DFT results

Calculations on Cd₂ZnTe₂Se (#44) with DD-r2SCANH with spin-orbit coupling yield a calculated band gap of 1.50 eV.

Calculations on α-lithium aluminate with r2SCAN yield a calculated band gap of 7.50 eV.

Calculations on CsMg2P3O10 (Pbcn) with r2SCAN yield a calculated band gap of 5.76 eV.

Calculations on ScGaO₃ (#161) with r2SCAN yield a calculated band gap of 4.67 eV.

With r2SCAN, we obtain for CsCl-type TiZn a calculated band gap of 0.00 eV.

Calculations on ordered AlAs₀.₂₅P₀.₇₅ (#38) with HSE06 yield a calculated band gap of 2.00 eV.

Calculations on In₇Ga₈Al₁₆WO₄₈ (#5) with HSE06 yield a calculated band gap of 1.15 eV.

Calculations on Sr₃In₂UO₉ (#14) with r2SCAN yield a calculated band gap of 1.82 eV.

With HSE06, we obtain for CaPdF₆ (#148) a calculated band gap of 4.51 eV.

With HSE06, we obtain for Sb2O3 (Fd-3m) a calculated band gap of 4.55 eV. Measurements on it find a band gap of 4.2 eV (senarmontite).

Calculations on AgTaWO₆ (#46) with G0W0 with spin-orbit coupling yield a calculated band gap of 4.08 eV.

Calculations on Ag2MgSiS4 (Pc) with an optimally tuned hybrid with spin-orbit coupling yield a calculated band gap of 3.82 eV.

Calculations on gadolinium oxytelluride (#139) with r2SCAN yield a calculated band gap of 1.78 eV.

With HSE06, we obtain for elpasolite Rb₂NaSmF₆ (remark: 4f levels left out) a calculated band gap of 8.60 eV.

With HSE06, we obtain for Ba₃In₂(PO₄)₄ (#14) a calculated band gap of 5.86 eV.

Calculations on Te₂SO₇ (#31) with HSE06 yield a calculated band gap of 4.95 eV.